Computed values

According to rev-vdW-DF2, atomic O adsorbed on Ru(0001) precovered with 2.9 tmm per nm² (1.02 nm² cell, tmm: trimethylenemethane) (remark: this method missed its lab check on clean surfaces) has a formation energy (reference species: H$_{2}$O(g), H$_{2}$(g)) of -0.46 eV and an adsorption energy difference from the bare surface (positive if weaker) of 0.17 eV.

According to DFT (r2SCAN), the F_O defect in amorphous InGaZnO$_{4}$ with a low mass density of 5.53 g cm⁻³ (at an O site originally bonded to Ga at 1.90 Å, In at 2.25 Å, In at 2.25 Å, In at 2.32 Å, Fermi level at the conduction band minimum, against ½F2 and ½O2) (remark: a learned potential made the glass; not checked against measurements; one site in one model; includes a lasting rearrangement of the glass; a lower form of another sort isn't counted) has a defect formation energy, q = -1 of 1.05 eV.

At the rev-vdW-DF2 level, CH$_{2}$OH adsorbed on F-precovered Mo(110) with 7.1 F atoms per nm² (1.12 nm² cell) (remark: this method missed its lab check on clean surfaces; the layer rearranges into a higher form than its reference, and a lower one may exist) shows an E$_{f}$ [CH$_{4}$(g)/H$_{2}$O(g)/H$_{2}$(g) reference] of 0.87 eV and an adsorption energy difference from the bare surface (positive if weaker) of 0.39 eV.